When rhombohedral vanadium chromium silicide (V₃Cr₃Si₂) in No. 155 is calculated with DFT-r2SCAN, the calculated band gap is 0.00 eV.

When tetragonal ordered Mg₀.₅Hg₀.₅Te in No. 122 is calculated with G0W0 with spin-orbit coupling, the calculated band gap is 1.61 eV.

When rock-salt-derived NbMg₂N₃ in No. 12 is calculated with DFT-HSE06, the calculated band gap is 1.84 eV.

When beta-UCdO₄ is calculated with DFT-HSE06, the calculated band gap is 3.86 eV.

We ran DD-RSH-CAM with spin-orbit coupling on Mg3CdSe4 in Pmn21 and found that its calculated band gap is 3.78 eV.

When orthorhombic hafnium zirconium nitride (Hf₂ZrN₄) in No. 62 is calculated with DFT-HSE06, the calculated band gap is 1.99 eV.

We ran r²SCANh on Cu16Al15SbSe16S16 in C2 and found that its calculated band gap is 1.87 eV.

We ran DFT-r2SCAN on hexagonal LaIr₃Ga₂ intermetallic in No. 191 and found that its calculated band gap is 0.00 eV.